Calculated properties

| Formula | Space group | System | Method | Remark | Result |
|---|---|---|---|---|---|
| SnGe₂Si₃N₈ | Pm, #6 | - | HSE06@PBE | - | calculated band-gap energy 4.0 eV |
| SnSi₃ | P3m1, #156 | (11-20)-oriented surface, 4.1 Å film, hydrogen-capped | LDA | - | ionization potential 5.6 eV |
| Ti4Mo3WC4N4 | P3m1 | - | MACE-MPA-0 (machine-learned potential) | - | VRH shear modulus G 76.00 GPa; E_VRH 210.3 GPa; single-crystal elastic constant C11 487.5 GPa; single-crystal elastic constant C12 200.5 GPa; single-crystal elastic constant C13 198.2 GPa; single-crystal elastic constant C33 540.6 GPa |
| Ga2AlP3 | P3m1 | (11-20) surface, 7.7 Å film | PBE | doubtful: it includes the strain energy of another functional's geometry | surface energy 0.8 J/m^2 |